compound, space group, system, functional, remark, result
rearranged form of bare β-Ga2O3(010), -, "recoil ejection of O from the surface, kick 25° from the outward normal at a random open azimuth to the O atom, which has 2 O-Ga bonds to the surface and is outermost, 1.37 nm² cell at 0 K, one trajectory after a recoil of 9.37 eV", r2SCAN molecular dynamics, -, ΔE_pot(t = 6.11 fs) 1.58 eV; ΔE_pot(t = 11.99 fs) 3.25 eV; ΔE_pot(t = 18.6 fs) 4.29 eV; ΔE_pot(t = 28.5 fs) 5.19 eV; ΔE_pot(t = 39.74 fs) 5.85 eV; ΔE_pot(t = 53.99 fs) 6.40 eV
gaseous RuBr2(CO)3, -, name: dibromotricarbonylruthenium, binary-encounter-Bethe (BEB) theory on G0W0 levels//ωB97X-D3(BJ), not checked against measurements, total electron-impact ionization cross section at 70 eV 22.7 Å²; total electron-impact ionization cross section at 100 eV 22.2 Å²; total electron-impact ionization cross section at 200 eV 17.8 Å²; total electron-impact ionization cross section at 500 eV 10.6 Å²; total electron-impact ionization cross section at 1000 eV 6.48 Å²
vanadium on Mo's site beside O on Te's site in free-standing monolayer 2H-MoTe2, -, -, r2SCAN+rVV10, not checked against measurements, "formation energy when neutral (from bcc V, O2 gas, bcc Mo and solid Te) -2.07 eV"
the gas-phase abstraction SiCl(CH3)3 + SiCl3 → Si(CH3)3 + SiCl4, -, -, transition-state theory with Eckart tunneling on PBE0-D3(BJ)//ωB97X-D3(BJ), -, log10 k_HPL at 100 °C (k in cm³/molecule/s) -25.7; log10 k_HPL at 200 °C (k in cm³/molecule/s) -23.4; log10 k_HPL at 300 °C (k in cm³/molecule/s) -21.9; log10 k_HPL at 400 °C (k in cm³/molecule/s) -20.8
m-HfO2, -, "pair made of a Sn-on-Hf substitution and an Y-on-Hf substitution, charge 0, spin 1/2, about C1 symmetry, nucleus: O with 1 Sn at 2.01 Å, 1 Hf at 2.10 Å, 1 O at 2.23 Å and 1 Y at 2.39 Å, 2.23 Å from the atom with the most spin", r2SCAN on HSE06 geometries, in a test radical the isotropic part was over 25% off the all-electron value, "isotropic hyperfine parameter a for ¹⁷O -56.2 MHz; axial component of the ¹⁷O hyperfine tensor, (A∥ − A_iso)/2 -56.0 MHz"
β-Si3N4(0001) with surface densities of 6.0 nm⁻² for NH2 and 6.0 nm⁻² for NH, -, "band of the rock of BH2 bonded to B and N (one mode per cell) at the reacting site after the step N-H* + B2H6 → N-B2H5* + H2, 1.5 nm² cell", rev-vdW-DF2, such values missed their lab check in r2SCAN+rVV10; the product may have lower forms, harmonic vibrational wavenumber ν̃ 924 1/cm
W, Im-3m, "solute element Al at the (110)-oriented free surface, unreconstructed, with the step along [1-11], on the vicinal (5 4 -1) surface with terraces 11.6 Å wide, one Al per 8.2 Å of step, with Al in place of a step-edge W atom", DFT-PBEsol, -, vertical position with respect to the bulk-terminated step edge (positive upward) -0.05 Å; in-plane offset Δx from the unrelaxed step edge in the step-down direction -0.05 Å; shortest aluminum-tungsten distance 2.71 Å
the reaction Ru(hfac)2(CO)2(g) + 11 HCHO(g) → Ru(s) + 3 C2H4(g) + 17 CO(g) + 12 HF(g), -, hfac: hexafluoroacetylacetonate, rev-vdW-DF2, "this method missed its lab check, putting depositions too far uphill", "electronic energy change of the reaction, ΔE 5.05 eV; reaction free energy at 200 °C with each gas at 1 bar -10.66 eV; reaction free energy at 300 °C with each gas at 1 bar -13.72 eV; reaction free energy at 400 °C with each gas at 1 bar -16.76 eV"
phosphorus-doped oxide (PSG) with 1 P per 8 Si (Si32P4O74 cell), -, "reaction P-O + HBr → P-Br + H-O of one molecule with one P-O bond, at one 1.58 Å bond picked for a low transition state and for a low product, with the attacked P bonded to 4 O, and the leaving O to 1 P and 1 Si at an angle of 143° to the bond", r2SCAN on r2SCAN+rVV10 geometries, not checked against measurements; the glass is a bond-switching model, initial-state energy (molecule next to the bond) referenced to the free gas and the bare glass 0.45 eV
perovskite BaTiO3 with 1 Ga for Ti and 1 interstitial H in 8 formula units, -, "lowest arrangement found, stress-free, space group P1, pseudocubic axes a ≤ b ≤ c, single domain at 0 K and fixed strain", DFT-PBEsol, "the same calculation in r2SCAN+rVV10 missed its lab check; the cell is polar, so this may be a frozen ferroelectric's response", "effective dielectric constant along the a axis over a ±1 MV/cm field range 160; a-axis polarisation induced by a field of 1 MV/cm in the less polarisable sense 13.82 μC cm⁻²; W_st (1 MV/cm, E ∥ a, stiffer sense) 5.82 J/cm³; ΔP_a at E = 1 MV/cm (softer polarity) 14.41 μC cm⁻²; stored energy density at 1 MV/cm along a (softer field polarity) 4.05 J/cm³"
a Si dangling bond (backed by three O) near the interface of SiO2 on Si(001), -, "3.1 Å into the amorphous SiO2 from interface 1, total charge 0, reaction: Si-F + H2O → Si-OH + HF", DFT (r2SCAN), one path at one site in one model; not checked against measurements, "initial-state energy relative to the isolated neutral passivated site and gas-phase H2O -0.36 eV; E_TS − [E(neutral passivated site) + E(H2O, gas)] 1.10 eV; energy of the final state with respect to the neutral passivated site alone and a free H2O molecule 0.06 eV"
bare MgO(100) surface, -, "ligand transfer O* + SOBr2 → O-SOBr* + Br*, which hands Br to a top Mg atom (originally bonded to 5 O), 1.41 nm² cell", ωB97M-V//r2SCAN+rVV10, not checked against measurements, E_ads before reaction (negative = bound) -1.79 eV